Ga2TeS (space group R-3m) by PET-OMat-S (machine-learned potential) → volume 22 Å³ per atom
LaAgTa2O7 (space group I-4m2), -3% uniaxial strain along [110] by PET-OMat-S (machine-learned potential) → volume 15 Å³ per atom
Ga2SeS (space group P-6m2), +2% uniaxial strain along [1-100] by optB88-vdW → hole mass (harmonic mean over directions) 0.253 m_e
Mn2FeNbO6 (space group R3) by r2SCAN+rVV10 (remark: not the ground state) → density of states within about 0.2 eV of the Fermi level 0.341 states/eV per atom, spin polarisation near the Fermi level -36.54 %, largest spin moment on one atom 4.234 μB
TaNbO4 (space group P21/c) by MACE-MPA-0 (machine-learned potential) → shear modulus (Hill average) 73.03 GPa, Young's modulus (Hill average) 200.3 GPa
NbVCSi (space group R3m) by r2SCAN meta-GGA → volume 13 Å³ per atom
Sc5AlN6 (scandium aluminum nitride) (space group P-6m2) by DFT (PBEsol) → volume 13 Å³ per atom
MoAg intermetallic (space group Cmmm), -1.2% uniaxial strain along [100] by DFT-LDA → density of states within about 0.2 eV of the Fermi level 0.653 states/eV per atom, mean Fermi velocity 5.864 10⁵ m/s